DFT results

PdPt2F9 (space group #5)
functional: r2SCAN
largest sphere-integrated spin magnetic moment: 0.85 μB

La2Pd4GaSi3 (space group #115)
functional: r2SCAN
La 5d orbital occupancy per atom: 2.1
occupied La 5d band centre relative to E_F: -2.55 eV
La 4f orbital occupancy per atom: 0.2
occupied La 4f band centre relative to E_F: -2.08 eV
Pd 4d orbital occupancy per atom: 9.2
occupied Pd 4d band centre relative to E_F: -3.81 eV

C22H29BO4 (space group #1)
functional: r2SCAN+rVV10
E_hull: 133 meV per atom
cohesive energy (E_coh): 4.82 eV atom⁻¹
mass density: 1.25 g/cm^3

ZrTaIr2 (space group Amm2)
functional: r2SCAN
unscreened intraband plasma energy: 4.34 eV
smallest principal Drude plasma energy ħω_p: 2.95 eV
lowest-energy plasmon: 14.15 eV
solar absorptance at zero transmittance: 45 %
luminous transmittance of a 10 nm thick film: 19 %
spectral width of the indefinite-permittivity range: 0.00 eV

Rb2Ag2HfTe4 (space group #21)
functional: r2SCAN+rVV10
average QTAIM atomic volume of Rb: 29.9 Å³
average QTAIM atomic volume of Ag: 24.4 Å³
average QTAIM atomic volume of Hf: 16.6 Å³
average QTAIM atomic volume of Te: 45.8 Å³

SnNb4Se8 (space group #12)
functional: HSE06
calculated E_g: 0.00 eV

Sr2YGeS5 (space group Cmc21)
functional: r2SCAN
Y 4d orbital occupancy per atom: 1.7
Ge 4s orbital occupancy per atom: 1.5
occupied Ge 4s band centre relative to E_F: -9.50 eV
Ge 4p orbital occupancy per atom: 2.1
S 3p orbital occupancy per atom: 4.9
occupied S 3p band centre relative to E_F: -3.80 eV

CaPbSn2Cl8 (space group P-1)
functional: r2SCAN+rVV10 shifted to the HSE06 gap
long-wavelength refractive index: 2.00
electronic dielectric constant: 3.98
real refractive index (589 nm): 2.07
Δn(λ → ∞): 0.067
double refraction for 589 nm light: 0.074
Abbe number V_d: 18

PtGeSe (space group #14)
functional: r2SCAN
formation energy per atom: -0.59 eV atom⁻¹

V2RuIr5 (space group #55)
functional: r2SCAN
V 3d orbital occupancy per atom: 3.8
occupied V 3d band centre relative to E_F: -2.57 eV
Ru 4d orbital occupancy per atom: 7.2
occupied Ru 4d band centre relative to E_F: -3.03 eV
Ir 5d orbital occupancy per atom: 7.8
occupied Ir 5d band centre relative to E_F: -3.70 eV

BaSrPdF6 (space group #41)
functional: r2SCAN shifted to the HSE06 gap
threshold energy for direct absorption of 1 per micrometer: 4.39 eV
calculated E_onset − E_g: 0.38 eV
threshold energy for direct absorption of 10 per micrometer: 6.96 eV
direct-transition absorption coefficient α(589 nm): 0.00 per μm
ideal solar cell efficiency for a 0.5 μm thick absorber with direct absorption only: 0.0 %

Ba2PdCuBi2 (space group P-6m2)
functional: r2SCAN+rVV10
shear modulus of elasticity: 24.0 GPa
Young's modulus (Y): 61.9 GPa
Poisson's coefficient ν: 0.29
mass density: 7.74 g/cm^3
modulus of hydrostatic compression: 46.7 GPa
A^U: 0.28

YAlWO6 (space group #163)
functional: r2SCAN
E_coh with spin-orbit coupling: 6.66 eV atom⁻¹

Fr3Sb5O9 (space group #157)
functional: r2SCAN+rVV10
E_hull: 61 meV per atom
mass density: 5.41 g/cm^3
formation energy per atom including spin-orbit coupling: -1.515 eV atom⁻¹

CrFe4 (space group #69)
functional: r2SCAN
formation energy per atom: 0.10 eV atom⁻¹

SrCuSi (space group #187)
functional: r2SCAN
remark: metallic, and in good metals electrons carry most of the heat
electron thermal conductivity k_e at 300 K (WF law): 41 W m⁻¹ K⁻¹
B/G: 2.13
longitudinal sound velocity v_L: 4.82 km s⁻¹
shear wave velocity: 2.59 km s⁻¹
Debye velocity: 2.89 km s⁻¹
θ_D: 305 K
minimum lattice contribution to the thermal conductivity: 0.70 W m⁻¹ K⁻¹

NaAuH2 (space group #166)
functional: r2SCAN
calculated E_g: 2.20 eV

SrCaSi4 (space group #164)
functional: r2SCAN
intensity reflection coefficient at 450 nm: 38 %
intensity reflection coefficient at 550 nm: 44 %
intensity reflection coefficient at 633 nm: 43 %
intensity reflection coefficient at 650 nm: 42 %

Co2In9 (space group #14)
functional: r2SCAN
V_zz(Co): -1.19 ×10²¹ V/m²
asymmetry parameter η of the Co EFG tensor: 0.75
magnitude of C_Q(Co): 12.1 MHz
frequency of the uppermost Co NQR line: 2.43 MHz

Y4BiTeSe2 (space group P2/m)
functional: r2SCAN+rVV10
cell volume per atom: 26.7 Å^3/atom

Sc6Sn2C (space group Fm-3m)
functional: r2SCAN
intensity reflection coefficient at 450 nm: 46 %
intensity reflection coefficient at 550 nm: 43 %
intensity reflection coefficient at 633 nm: 40 %
intensity reflection coefficient at 650 nm: 39 %

Cs2NaAsCl6 (space group #225)
functional: r2SCAN+rVV10
mean net atomic charge of Cs from Bader analysis: 0.88 e
mean net atomic charge of Na from Bader analysis: 0.88 e
mean net atomic charge of As from Bader analysis: 1.39 e
mean net atomic charge of Cl from Bader analysis: -0.67 e

PbInIO6 (space group P312)
functional: r2SCAN
formation energy per atom: -1.00 eV atom⁻¹

AuGe13Si17P (space group Pm)
functional: r2SCAN
mean net atomic charge of Au from Bader analysis: -0.93 e
mean net atomic charge of Ge from Bader analysis: -0.17 e
mean net atomic charge of Si from Bader analysis: 0.24 e
mean net atomic charge of P from Bader analysis: -0.84 e